* Co at the Sc site of the Σ3 (112) symmetric tilt grain boundary about [1-10] in L1₂ Al3Sc, number of solute atoms per unit GB area = 0.61 nm⁻²: PBEsol (remark: not checked against measurements) ΔE_seg, most stable site, referenced to the like site in bulk Al3Sc (negative for binding) -1.22 eV